Formula; Symmetry; Case; Functional; Remark; Result
Cd3S2Te; R3m; -; r²SCAN; -; volume 28.4 Å³ per atom
tantalum monophosphide (TaP); I41md; (001) plane strained biaxially by +1.6%; HSE06; -; "energy relative to the unstrained cell 10.40 meV/atom; mean in-plane stress, positive in tension 6.596 GPa"
Cd4ZnS4Te; Imm2; -; AM05; -; computed band gap 0.42 eV
In3Al3NP5; P3m1; +1.5% uniaxial strain along [1-100], other dimensions held; r²SCAN; without LO-TO splitting; top optical phonon 518 cm⁻¹
MoRu2Ni; P-6m2; -; PBEsol; -; resistivity at 300 K 24.8 μΩ cm
Cs2MoOF5; I4mm; -; BEEF-vdW; -; computed band gap 1.33 eV
CsKCd2As2; P-3m1; -; r2SCANh; -; computed smallest direct gap 0.646 eV
Na2InSbIBr5; P1; -; LDA; -; energy of formation -1.40 eV per atom
SnSi2Ge3; I-4m2; under uniaxial strain of +1% in the [001] direction; LC-ωPBE; -; computed band gap 4.99 eV
LiLa2CuO2Te2; P-4m2; -; rMS-RPBEl; -; volume 21.1 Å³ per atom
Ga5P3Sb2; R3m; +3% biaxial strain in the (11-20) plane, other dimensions held; PET-OMat-S (machine-learned potential); without LO-TO splitting; top optical phonon 322 cm⁻¹
Ba3InO; Pm-3m; (001) plane strained biaxially by +1%; r²SCAN; -; "resistivity times mean free path, ρλ (along c) 16.59 10⁻¹⁶ Ω m²; energy relative to the unstrained cell 1.122 meV/atom; mean in-plane stress, positive in tension 0.500 GPa"